Calculated properties

Ti2TcAl (Fm-3m, #225) by r²SCAN -> bulk modulus K 170 GPa
ScCoSi2 (Cmcm, #63) by r²SCAN -> bulk modulus K 153 GPa
DyMg7 (Pmmn, #59) by PBE -> bulk modulus K 38 GPa
KBaW2O6 (P4/mmm, #123) by r²SCAN -> bulk modulus K 211 GPa